{"formula": "PF2 adsorbed on Rh(100)", "xc": "rev-vdW-DF2", "minimum adsorbate–surface P–Rh distance [Å]": 2.33, "F-P bond length of the adsorbed species [Å]": 1.63}